First-principles data

When Al5H6C3(PO4)5 in P2_1, #4 is calculated with HSE06, the calculated least direct gap is 6.51 eV, the density is 2.10 g/cm³ and the energy above competing phases is 26 meV/atom.
When the (001) surface of α-VO(SO4) in P4/n is calculated with r²SCAN+U, the ionization potential is 6.77 eV.
When BaInI3 in Pnma is calculated with r²SCAN, the density is 4.67 g/cm³ and the cohesive energy is 3.09 eV/atom.
We ran r²SCAN+rVV10 on YbSr6Ba2S9 in P-31m, #162 and found that its volume is 27.8 Å³/atom.
We ran HSE06 on Ca2PCl in Fd-3m, #227 and found that its formation energy is -1.80 eV/atom.
When Ga2Pt4Ir15Ni6 in C2/m, #12 is calculated with r²SCAN (remark: the magnetic order is undecided), the largest atomic moment is 0.67 μB, the magnetisation is 0.13 T, the size of the spin polarisation at Fermi level is 21 % and the lead of parallel spins over the best other order is 1 meV per magnetic atom.
When CsVO3 in Pbcm is calculated with r²SCAN+rVV10, the formation energy is -2.59 eV/atom.
When ordered Zr2Se0.5S0.5 in P4mm, #99 is calculated with r²SCAN, the formation energy is -1.07 eV/atom.
When the Au17Pt27ZrB6(0001) surface in P3m1, #156 (slab: large) is calculated with learned potential, on a structure that it relaxed and DFT didn't, the adsorption energy of CH3 by a learned potential, on a structure that it relaxed and DFT didn't is 0.94 eV.
When Ca(BF4)2 in P21/c is calculated with r²SCAN, the bulk modulus is 31 GPa.
We ran r²SCAN+rVV10 on the AlNiPt2(221) surface in P4/mmm, #123 and found that its surface energy is 2.42 J/m2.
When Ta3Zr3C in Fd-3m, #227 is calculated with PBEsol, the magnetic moment is 0.00 μB/atom.
We ran r²SCAN on FeTa4Si3 in I4/mcm, #140 and found that its formation energy is -0.54 eV/atom.
We ran r²SCAN on Sn7Fe9 in R-3m, #166 and found that its largest atomic moment is 2.68 μB, its magnetisation is 0.94 T, its size of the spin polarisation at Fermi level is 20 % and its lead of parallel spins over the best other order is 5 meV per magnetic atom.
We ran r²SCAN on the (10-12) surface of Ti2Re3Al in P63/mmc and found that its work function is 4.26 eV.
We ran r²SCAN+rVV10 on the Pt4Br7F9(100) surface in P1, #1 (remark: from the mean of two unlike faces) and found that its semilocal ionisation energy is 7.95 eV and its semilocal electron affinity is 6.46 eV.
We ran r²SCAN+rVV10 on tellurium(IV) oxide in P2_1/c, #14 and found that its bulk modulus is 40 GPa. Experimentally, TeO2 (tetragonal, P41212) has a bulk modulus of 44.45 GPa (293 K, isothermal, Hill average from single-crystal constants, ultrasonic pulse).
When arsenious sulfide in P6_3cm, #185 is calculated with r²SCAN+rVV10, the formation energy is -0.15 eV/atom. In the lab, As2S3 (amorphous) shows a formation enthalpy of -66.9 kJ/mol (298.15 K).
When ULi4O5 in I4/m, #87 is calculated with HSE06, the calculated least direct gap is 4.11 eV and the calculated band gap with spin-orbit coupling is 3.62 eV.
We ran r²SCAN on TaGaN2 in R3m, #160 and found that its formation energy is -0.68 eV/atom.
We ran r²SCAN+rVV10 on BiLa3N in P6_3/mmc, #194 (remark: the magnetic order is undecided) and found that its magnetic moment is 0.11 μB/atom.
When zirconium in P6_3/mmc, #194 is calculated with r²SCAN, the formation energy is 0.07 eV/atom.
We ran r²SCAN on the (10-14) surface of MgNi7Ge4O16 in R-3m and found that its surface energy is 1.51 J/m2.
When SrRu2As2 in I4/mmm is calculated with r²SCAN, the shear modulus is 43 GPa and the Young's modulus is 110 GPa.
We ran r²SCAN+rVV10 on the ordered Cd0.75Zn0.25O(011) surface in Pmn2_1, #31 and found that its surface energy is 1.20 J/m2.
When Al3Ti7B20 in Pmmm, #47 is calculated with r²SCAN, the formation energy is -0.77 eV/atom.
When In2Ca8O11 in P-1, #2 is calculated with r²SCAN, the magnetic moment is 0.00 μB/atom.
We ran r²SCAN+rVV10 on the (112) surface of Th5Ag2Sb in I4/mcm and found that its surface energy is 1.29 J/m2.
When MoPb2Te2F26 in P-1, #2 is calculated with r²SCAN+rVV10, the density is 4.24 g/cm³, the energy above competing phases is 38 meV/atom and the cohesive energy is 3.56 eV/atom.
When Cs16Ag8Bi7IBr48 in I4/m is calculated with HSEsol, the magnetic moment is 0.00 μB/atom.
When SnZn2Ru4Ge in P4/mmm, #123 is calculated with r²SCAN+rVV10, the bulk modulus is 221 GPa.
When the W2Nb3Si3C(21-30) surface in P6_3/mcm, #193 is calculated with r²SCAN, the work function is 4.59 eV.